DFT results

With PBEsol on HSE06 geometries, we obtain for Cd on Si's site in diamond cubic Si (Fd-3m) (charge -1, spin 1/2, about Cs symmetry, nucleus: Si with 4 Si at 2.34 to 2.36 Å, 6.12 Å from the atom with the most spin) (remark: sensitive to the k-mesh; the isotropic part lacks core polarization) a ²⁹Si isotropic hyperfine coupling constant of -6.50 MHz and a ²⁹Si anisotropic HFCC A_aniso (A∥ = A_iso + 2A_aniso) of -2.83 MHz.